compound, symmetry, system, functional, result
triclinic Mg2VI6, No. 2, "substitutional S on the I site (S_I) (next to 3 Mg), 1 out of 24", rVV10, substitution energy E_sub 0.6 eV
tetragonal Mo6CoPt, No. 123, "neutral C at an interstitial site (C_i), periodic cell with 32 atoms", HSE06, electronic density of states near the Fermi level (within about 0.4 eV) 0.725 states/eV per atom